Simulation summary

charge-compensated Ca-doped tetragonal ZrO2 (P42/nmc) with Ca on 3.12% of cation sites and vacancies on 1.56% of O sites (epitaxially strained to the (001) plane of the polar phase at -1% biaxial strain, in its own lowest-energy orientation, single Zr31CaO63 SQS) was studied in DFT (PBEsol) (remark: the same calculation in r2SCAN+rVV10 missed its lab check), where its energy relative to the polar orthorhombic Pca2_1 film equals 13.8 meV per formula unit. the reaction IrCl(CO)3(g) + 3/2 SiH2Cl2(g) → IrSi(s) + 1/2 SiCl2(g) + 3 CO(g) + 3 HCl(g) was studied in ωB97M-V with measured sublimation enthalpies and rev-vdW-DF2's formation energy of the solid (remark: this method missed its lab check), where its 298 K reaction enthalpy equals 1.90 eV. Within ωB97M-V//ωB97X-D3(BJ), the gas-phase dissociative ionization e⁻ + Hmmp → CH3OCH2C(CH3)OH + CH3⁺ + 2 e⁻ (parent molecule: 1-methoxy-2-methyl-2-propanol) is found to have a 0 K thermochemical limit for the reaction of 13.36 eV. PhSH adsorbed on Ru(0001), with a quarter layer of O in hcp hollows (2×2) (coverage 0.99 × 10¹⁴ cm⁻², molecular state) was studied in vdW-DF2 (remark: at best metastable, as a reacted form is lower in r2SCAN+rVV10), where its shortest bond from adsorbate S to surface Ru equals 2.56 Å. Within HSE06 on r2SCAN geometries, an H atom (neighbours Zn at 1.64 Å (which has 3 O), Zn at 1.78 Å (4 O); nearest O at 2.73 and 2.73 Å) at an O vacancy holding one H (charge 0; as H on metal; the missing O was bonded to 1 Ga and 2 Zn; nearest metals Ga at 1.8 Å, Zn at 1.9 Å, Zn at 2.1 Å, Zn at 3.2 Å and Zn at 3.2 Å) in amorphous indium gallium zinc oxide with an atomic ratio of In:Ga:Zn = 1:1:4 (remark: not checked against measurements; a learned potential made the glass; this form is never the stable one in HSE06) is found to have an A_iso(¹H) of 70.7 MHz, a weakest principal hyperfine coupling to the hydrogen-1 nucleus of 66.6 MHz, a ¹H A-tensor principal value (middle by absolute value) of 67.4 MHz and a largest-magnitude principal value of the ¹H hyperfine tensor of 78.0 MHz. an O-site vacancy defect within a 180° ferroelectric domain wall lying in the (100) plane of tetragonal BaTiO3 (a, b lattice-matched to SrTiO3, defect charge +2 e, position (0, 0.5, 0.5) in fractions of the non-polar parent unit cell, 1 defect/65 Å² of domain wall, wall constrained to stay flat while moving) was studied in LDA on r2SCAN+rVV10 geometries (remark: not checked against measurements; uncorrected for its images' field, which can attract the wall; may not be converged with the cell's length), where its barrier to the wall stepping through the defect in the more favourable direction equals 0.304 eV, its harder-direction activation barrier for a domain-wall step across the defect equals 0.340 eV, its overall barrier to wall passage through the defect, lower-barrier direction equals 0.399 eV and its highest overall energy barrier for domain-wall motion past the defect in the harder direction equals 0.399 eV. the gas-phase dissociative ionization e⁻ + InCl2I → InCl2⁺ + I + 2 e⁻ was studied in CCSD(T)//ωB97X-D3(BJ) (remark: not checked against measurements), where its 0 K thermochemical limit for the reaction equals 10.73 eV. MoBr4 adsorbed on Mo(110) precovered with 8.0 N per nm² (1.12 nm² cell) was studied in RPBE//rev-vdW-DF2 (remark: the same calculation in rev-vdW-DF2 missed its lab check on clean surfaces; the layer rearranges into a higher form than its reference, and a lower one may exist; an adsorbed state may be short-lived; it may split as it lands), where its adsorption energy E_ads (negative = bound) equals -0.94 eV and its weakening of adsorption relative to the clean surface (positive if weaker) equals 3.14 eV. Within ωB97M-V/SMD//B3LYP-D4 with no outer waters, the ligand exchange [Ti(OH)4(H2O)2] + NH2OH → [Ti(NH2O)(OH)3(H2O)] + 2 H2O in water (ligand, in any protonation state: hydroxylamine) (remark: not checked against measurements, and ωB97M-V/SMD's mean absolute error on binding constants is 8.1 log units) is found to have a log K at 25 °C of 7.5 and a standard reaction free energy ΔG° at 25 °C of -42.8 kJ/mol. Al vacancy in NiAl (Pm-3m) was studied in RPBE + defect scattering theory (remark: not checked against measurements), where its specific residual resistivity (dilute limit) equals 4.98 μΩ cm per at.%. amorphous InGaZnO4 of low density (4.75 g/cm³) (defect-free, quenched sample 2) was studied in r2SCAN ΔSCF (remark: such values missed their lab check; a learned potential made the glass), where its offset of the average oxygen 1s minus indium 3d binding-energy difference from the crystalline In2O3 value equals 0.21 eV, its shift in mean XPS binding energy difference (O 1s − Ga 2p), referenced to crystalline β-phase Ga2O3 equals -0.30 eV and its offset of the average oxygen 1s minus zinc 2p binding-energy difference from the crystalline ZnO value equals -0.28 eV. Within transition-state theory on optB88-vdW//r2SCAN+rVV10, (cyclopentadienyl)trimethoxohafnium adsorbed on a full inhibitor layer of (dimethylamino)trimethylsilane (bound by SiMe3(NMe2) + H* → SiC3H9* + C2H7N; 2.8 per nm²) on amorphous SiO2 with 4.1 OH/nm² (at a gas pressure of 10 Pa, in a 1.45 nm² simulation cell) (remark: not checked against measurements; one patch of a glass that a learned potential made; the slab has a lower form; with estimated vibrations) is found to have a log10 θ_mol,eq (fractional, non-reactive) at 250 °C of -6.0. Mn substituting for Co at the Σ11 (113)[1-10] symmetric tilt grain boundary in fluorite CoSi2 (1.07 solute atoms per nm²) was studied in RPBE (remark: not checked against measurements), where its energy of segregation from the same kind of site in bulk CoSi2 to the most stable site (negative if bound) equals -0.99 eV. Within transition-state theory on r2SCAN+rVV10, the reaction pyridine → C5H5N(H)* (in which the surface's O-H bond parts, with what it took from the surface in brackets) on amorphous TiO2 with 4.1 OH per nm² (1.46 nm² cell, gas at 10 Pa) (remark: this method missed its lab check on sticking probabilities; no saddle was found; one patch of a glass that a learned potential made) is found to have a log10(forward TOF / s⁻¹) at 250 °C, without the back reaction of 4.4. Cl substituting for Si at the Σ5 (310)[001] symmetric tilt grain boundary in fluorite NiSi2 (most stable site, one solute atom per 0.92 nm²) was studied in DFT (r2SCAN), where its r_min(Cl–Si) measured from the solute equals 2.15 Å, its r_min(Cl–Ni) measured from the solute equals 2.18 Å, its Bader charge on the Cl solute atom equals -0.75 e and its atomic volume of the Cl solute (Voronoi) equals 19.9 Å3. Within hybrid DFT (HSE06), Sb-substituted wurtzite AlN (8.33% cation-site substitution) (zero pressure, one Al44Sb4N48 SQS) (remark: the same calculation in r2SCAN+rVV10 missed its lab check) is found to have an ε_xx^∞ (x ⊥ c) of 4.85 and an extraordinary component of the high-frequency dielectric tensor, E ∥ c of 4.95. Si- and Sn-codoped o-HfO2 (Pca2₁), Si at 3.12% and Sn at 3.12% of the cation sublattice (mechanically free, single Hf30SiSnO64 SQS, monodomain, long axis as 1, polarization as 3, sign of P taken from the fluorite reference) was studied in r2SCAN+rVV10 (remark: not checked against measurements), where its piezoelectric charge coefficient (d33) equals -2.6 pm/V, its piezoelectric charge coefficient (d31) equals -6.4 pm/V, its piezoelectric charge coefficient (d32) equals -1.8 pm/V, its piezoelectric charge coefficient (d15) equals -6.2 pm/V, its piezoelectric charge coefficient (d24) equals 11.4 pm/V and its effective piezoelectric coefficient d33,f of a clamped film along c equals -4.45 pm/V. an extra Cu atom in amorphous CaMgSi2O6 (charge +1, Fermi level at mid-gap, mean over cells' lowest sites) was studied in r2SCAN+rVV10 on r2SCAN geometries (remark: not checked against measurements; a learned potential made the glass), where its heat of solution relative to bulk Cu equals 0.90 eV and its insertion energy relative to an isolated Cu atom equals -3.24 eV. gaseous MoO(acac) (name: (acetylacetonato)oxomolybdenum) was studied in binary-encounter-Bethe (BEB) theory on Hartree-Fock orbitals with an ωB97M-V threshold (remark: not checked against measurements; Hartree-Fock's electronic state may differ from DFT's; a ground state's spin is unsure), where its Maxwellian EII rate coefficient at kT_e = 2 eV equals 8.7e-16 m³/s, its Maxwellian EII rate coefficient at kT_e = 3 eV equals 4.9e-15 m³/s, its Maxwellian EII rate coefficient at kT_e = 5 eV equals 2.6e-14 m³/s and its Maxwellian EII rate coefficient at kT_e = 10 eV equals 1.3e-13 m³/s. The reaction Mg* + 2 Cl* + 2 CH3CN(g) → Mg vacancy + MgCl2(CH3CN)2(g) at a top Mg atom (originally bonded to 5 Cl) on MgCl2(10-14) (1.56 nm² cell) was studied in RPBE//r2SCAN+rVV10 (remark: not checked against measurements), where its overall reaction energy, normalised to the number of atoms removed equals 0.53 eV. Within HSE06 (relaxed in HSE06), Cl at an interstitial site in amorphous In-Ga-Zn oxide (In:Ga:Zn = 1:3:2 at. ratio) (site where the -1 charge state is a chloride anion, Cl coordinated to one Zn at 2.35 Å and two In at 2.54 and 2.67 Å, E_F at the conduction band edge, with respect to 1/2 Cl2) (remark: a learned potential made the glass; not checked against measurements; one site in one model) is found to have a defect formation energy E^f[X^q] for q = -1 of -0.57 eV. Within r2SCAN+rVV10, Mg-doped rocksalt ZnO with 8.33% of the cation sites substituted (zero pressure, one Zn44Mg4O48 SQS) is found to have a cell volume per cation of 19.18 Å3. Within r2SCAN + spin-orbit coupling + Boltzmann transport with a constant relaxation time, Pt5P2 (C2/c) (r²SCAN geometry, b < c < a setting) (remark: the same calculation in r2SCAN missed its lab check on Hall coefficients for a constant mean free path; a component's sign depends on the scattering that is assumed) is found to have a directionally averaged low-field Hall coefficient R_0 at T = 295 K of 3.41 ×10⁻¹⁰ m³/C. the gas-phase reaction Ga(NEt2)3 + H2S → Ga(NEt2)2(SH) + HNEt2 was studied in ωB97M-V//PBE0-D3(BJ) (remark: not checked against measurements; the reactants first form a complex; the barrier from the reactants' complex may be much higher), where its apparent enthalpy barrier of the single step at 298 K, relative to infinitely separated reactants equals -4.3 kJ/mol, its single-step activation free energy from separated reactants at 298 K and 1 bar equals 45 kJ/mol, its single-step activation free energy from separated reactants at 500 K and 1 bar equals 80 kJ/mol and its single-step activation free energy from separated reactants at 700 K and 1 bar equals 113 kJ/mol. a vacancy of P in free-standing monolayer phosphorene was studied in dielectric-dependent range-separated hybrid r2SCAN (remark: depends on the cell's size; a charge is only barely stable; such values missed their lab check), where its donor level (+1/0) above E_v equals 0.02 eV, its donor level (+1/0) below E_c equals 2.13 eV and its defect level ε(+1/0) with respect to the vacuum level equals -5.74 eV. the aqueous HF + HCl etch step that breaks the Si-Ge bond of the SiGe model cluster Si(GeH3)(OH)2-GeH3 (associative mechanism, 3 additional explicit waters, preformed etchant complex at 1 mol/L) was studied in ωB97M-V/SMD//B3LYP-D4 (remark: this method missed its lab check; the change with temperature is unreliable; ωB97M-V's barriers for Ge and SiGe are far above those from measured etch rates), where its Gibbs free energy barrier at 80 °C (largest rise from the reactants or any preceding minimum) equals 77.9 kJ/mol and its log10 k (Eyring, per bond, k in s⁻¹, 80 °C, 1 M preassociated etchant) equals 1.4. Within transition-state theory on RPBE//r2SCAN+rVV10, the reaction SiH2Cl2(g) → SiH2Cl* + Cl* (dissociative adsorption; the two halves go to the two atoms of one dimer) at whichever two nearby dimer atoms give the lowest path (bare Si and bare Si) on clean Si(001)-2×1, strained by +1.5% in its plane (2.44 nm² cell) (remark: r2SCAN+rVV10 missed its lab check on barriers; a barrierless path may exist) is found to have a log10 of the reaction rate per free site in s⁻¹ from the gas at 1 Torr and 400 °C of -1.7, a log10 of the reaction rate per free site in s⁻¹ from the gas at 1 Torr and 600 °C of -1.0, a log10 of the reaction rate per free site in s⁻¹ from the gas at 1 Torr and 800 °C of -0.5 and a log10 of the reaction rate per free site in s⁻¹ from the gas at 1 Torr and 1000 °C of -0.1. the SnS monolayer (SnS structure type) (at -1% biaxial strain, in a form with the polar displacement turned along the zigzag axis, on the polar form's lattice) was studied in DFT (r2SCAN) (remark: not checked against measurements), where its total energy minus that of the polar form equals 188.72 meV per 4-atom cell. The band of the bend of OH bonded to three In (the higher in wavenumber of 2 such; 3 modes per cell) on hydroxylated bixbyite In2O3(111), with 3.4 bridging OH per nm² (1.8 nm² cell) was studied in r2SCAN+rVV10 (remark: such values missed their lab check in r2SCAN+rVV10), where its intensity-weighted mean harmonic frequency equals 647 1/cm and its harmonic band position after H → D exchange equals 491 1/cm. an isolated pair of neutral Al and Br atoms (lowest electronic state found, spin-unrestricted) was studied in scalar-relativistic Hartree-Fock (remark: unlike r2SCAN's), where its net number of unpaired spins at a separation of 0.45 Å equals 2 and its net number of unpaired spins at a separation of 0.5 Å equals 2. Within transition-state theory on HSE06-D3(BJ)//r2SCAN+rVV10, bis(tert-butylimido)bis(dimethylamido)molybdenum adsorbed on hydroxylated (-111) surface of monoclinic ZrO2, with 4.5 bridging OH groups per nm² (at a gas pressure of 10 Pa, in a 1.33 nm² simulation cell) (remark: not checked against measurements; includes a rearrangement of the surface) is found to have a log10 θ_mol,eq (fractional, non-reactive) at 250 °C of 0.0. Within transition-state theory on r2SCAN+rVV10, the reaction Hf-O + H2O → Hf-OH + H-O of one molecule with one Hf-O bond in HfO2 with an amorphous structure (local geometry of one bond selected for a low transition state: length 2.08 Å, Hf–O–Hf angles involving it 106° and 147°, 6 O nearest neighbours at the attacked Hf, 3 Hf at the leaving O) (remark: not checked against measurements; a learned potential made the glass; other bonds change too; the attacked bond doesn't fully break; no tunnelling or back reaction) is found to have a pre-exponential factor including the ZPE term at 25 °C (log10 of the value in s⁻¹) of 14.1, a pre-exponential factor including the ZPE term at 400 °C (log10 of the value in s⁻¹) of 13.3 and a pre-exponential factor including the ZPE term at 900 °C (log10 of the value in s⁻¹) of 13.0.